Simulation summary

Compound	Symmetry	Theory	net magnetization [μ_B/atom]
NaAgSc2O4	P-3m1	r²SCAN	0.00
K$_{2}$BeH$_{4}$	P2$_{1}$/m	r2SCAN+rVV10	0.00
SrPa2Ir3	Cmcm	r²SCAN	0.00
LaGaGe	I41md	r²SCAN	0.00